GGA-PBE run on TiV4Si3 (I4/mcm), (101) surface, 10.6 Å film finished: DOS near EF (about ±0.2 eV) = 0.868 states/eV per atom
PET-OMat-S (machine-learned potential) run on Cl8CuFeLi4 (C2/m) finished: Hill-averaged shear modulus GH = 18.87 GPa, isotropic Young's modulus in the Voigt–Reuss–Hill (VRH) scheme = 47.05 GPa
GGA-PBEsol run on C2TaV (P4/mmm), neutral vanadium-on-Ta antisite defect, 32-atom supercell, elemental reference states finished: E_form = 0.28 eV
r2SCAN meta-GGA run on C3GeSi3Sn (R3m), neutral Si-site vacancy (VSi) (site 3 of 3), 32-atom simulation cell finished: DOS near EF (about ±0.4 eV) = 0.137 states/eV per atom
GGA-PBE run on Al4CuPtTa2 (Cmmm) finished: DOS near EF (about ±0.4 eV) = 0.953 states/eV per atom, mixing energy relative to TaCuAl2 and TaPtAl2 in the I4/mmm structure = 28.36 meV atom⁻¹
SevenNet-l3i5 (machine-learned potential) run on O4SnV (Cmmm), (100) slab, thickness t = 9.7 Å finished: E_surf = 1.14 J m⁻²
DFT-LDA run on CuZnAsBr (R3m), sheet, 4 layers finished: DOS near EF (about ±0.2 eV) = 0.251 states/eV per atom
PW91 run on tantala (Ta2O5) (Cmmm), (010) slab, thickness t = 19.7 Å finished: ionization potential (IP) = 5.68 eV
PBE+D3(BJ) run on ordered MoS1.5Se0.5 (P3m1), neutral S-on-Se antisite defect (SSe), 24-atom supercell, elemental reference states finished: E_form = -0.56 eV
PET-OMat-S (machine-learned potential) run on ordered In0.5Ga0.5P0.25Sb0.75 (R3m) finished: Hill-averaged shear modulus GH = 23.80 GPa, isotropic Young's modulus in the Voigt–Reuss–Hill (VRH) scheme = 60.43 GPa, c11 = 78.94 GPa, c12 = 27.01 GPa, c13 = 23.01 GPa, c33 = 89.50 GPa
rVV10 run on Co3Cu3S4Se2 (P3m1) finished: lattice parameter along the a axis = 3.688 angstrom, c lattice constant = 17.43 angstrom
GGA-PBE run on CdCuSe2 (R3m) finished: V/N = 25.7 Å³ per atom
HSE06@PBE run on B2CSe (R3m) finished: computed lowest direct bandgap = 3.942 eV
PBE+D3(BJ) run on SSeSn (P2/m), two-dimensional structure, 2 ML finished: ionization potential (IP) = 6.08 eV
MACE-MPA-0 (machine-learned potential) run on In3K (Fm-3m) finished: formation enthalpy = -0.02 eV atom⁻¹
PET-OMAD-S (machine-learned potential) run on AsAuK5P (P6_3mc) finished: highest Γ-point phonon frequency of the simulation cell = 327.1 cm-1, mixing energy relative to K5AuAs2 and K5AuP2 in the P63/mmc structure = -0.198 meV atom⁻¹